Calculated properties

potassium osmium beryllium hydride KOsBeH7 (C2, #5) by DFT (r2SCAN) -> volume per atom 10 A^3/atom
PbSnSe2 (R-3m) by r2SCAN+rVV10 -> calculated band-gap energy 0.0 eV
Sr8Co3MnGa4As4O12 (P-42m, #111) by DFT (PBEsol) -> magnetization M 0.0 μB/atom
erbium iron silicide ErFe4Si2 (Pnnm, #58), (121) slab by DFT (r2SCAN) -> γ_surf 2.0 J/m^2
rhodium tungsten oxide Rh2WO7 (Pmm2, #25) by r2SCAN+rVV10 (remark: the magnetic order is undecided) -> magnetization M 0.0 μB/atom
ReCoCu2AuGe (C2/m) by DFT (r2SCAN) -> magnetization M 0.0 μB/atom
magnesium silicide Mg4Si (Pmmm, #47) by DFT (r2SCAN) -> theoretical density 1.88 g/cm3, ΔE vs. competing phases 74 meV atom⁻¹, cohesive energy 2.35 eV atom⁻¹, DOS at EF 0.22 per eV per atom
Fe2O(PO4) (I41/amd, #141) by r2SCAN+U -> magnetization M 0.0 μB/atom
copper magnesium chromium telluride CuMgCrTe3 (P-6c2, #188) by r2SCAN+rVV10 -> magnetization M 0.0 μB/atom
Bi2FeTe5 (P2/m) by r2SCAN+rVV10 -> magnetization M 0.0 μB/atom
nickel nitride Ni9N (Cmmm, #65) by DFT (r2SCAN) (remark: the magnetic order is undecided) -> largest local moment 0.83 Bohr magnetons, magnetization 0.61 T, magnitude of the spin polarization at the Fermi level 70 %, energy change from FM to the most stable non-FM ordering 0.0 meV per magnetic atom
yttrium copper sulfide YCu5S4 (P-1, #2) by r2SCAN+rVV10 -> calculated direct band gap 1.48 eV
yttrium platinum oxide Y2PtO5 (P3m1, #156) by DFT (r2SCAN) -> volume per atom 13 A^3/atom
strontium titanium hydride SrTi2H6 (P63/mmc, #194) by DFT (r2SCAN) -> largest local moment 0.84 Bohr magnetons, magnetization 0.00 T, magnitude of the spin polarization at the Fermi level 0.00 %
Cr2Nb8O7 (I4/mmm), double counting: following, bands: pbesol, kelvin: 600 by PBEsol+DMFT at 600 K, paramagnetic -> DMFT gap in the paramagnetic phase 0.0 eV, effective mass enhancement from dynamical mean-field theory 1.17, γ_DMFT per f.u. 14.5 mJ/(mol K²), local magnetic moment at long times in dynamical mean-field theory 0.15 Bohr magnetons, instantaneous on-site magnetic moment m_inst (DMFT) 1.84 Bohr magnetons
barium bismuth phosphide Ba3BiP (Pnma, #62) by r2SCAN+rVV10 -> formation energy from the elements -1.2 eV atom⁻¹
terbium zirconium vanadium oxide TbZrVO6 (P-1, #2) by DFT (r2SCAN) -> formation energy from the elements -3.4 eV atom⁻¹
intermetallic Y2FeNi (I41md, #109) by DFT (r2SCAN) -> volume per atom 21 A^3/atom
gadolinium nickel oxide Gd2Ni2O5 (Pbam, #55) by r2SCAN+U (remark: the magnetic order is undecided) -> magnetization M 0.0 μB/atom
magnesium nickel palladium oxide Mg5NiPdO8 (Immm, #71) by hybrid DFT (HSE06) -> volume per atom 10 A^3/atom
Mg2(BO3)(OH) (P21, #4) by the RPA on the volume (on r2SCAN's orbitals) -> volume in the random-phase approximation 12.74 A^3/atom
La2PdSiO6 (P21/c) by DFT (r2SCAN) -> formation energy from the elements -3.0 eV atom⁻¹
Mn2SiTe4 (I-4, #82) by r2SCAN+rVV10 -> formation energy from the elements -0.3 eV atom⁻¹
chondrodite (Mg5Si2O8F2) by DFT (r2SCAN) -> magnetization M 0.0 μB/atom
Ge2WO7 (P21, #4) by r2SCAN+rVV10 -> volume per atom 10 A^3/atom
cesium potassium strontium silicide CsKSrSi4 (P213, #198) by hybrid DFT (HSE06) -> calculated direct band gap 2.31 eV, bandgap calculated with spin–orbit coupling (SOC) 2.31 eV
Zn2Sb2S5 (Pc, #7) by r2SCAN+rVV10 -> volume per atom 23 A^3/atom
scandium vanadium cobalt boride ScVCoB6 (Pmma, #51) by DFT (r2SCAN) -> modulus of elasticity in shear 212 GPa, Young's modulus of elasticity 498 GPa
VCr2AlC2 (P63/mmc) by DFT (r2SCAN) -> bulk modulus B0 163 GPa
intermetallic TlGaSn7 (P-43m, #215) by r2SCAN+rVV10 -> bulk modulus B0 43 GPa
magnesium molybdenum oxide MgMo2O4 (Fd-3m, #227) by r2SCAN+U -> modulus of elasticity in shear 43 GPa, Young's modulus of elasticity 118 GPa
Sr4TaP (P-3m1) by DFT (r2SCAN) -> volume per atom 44 A^3/atom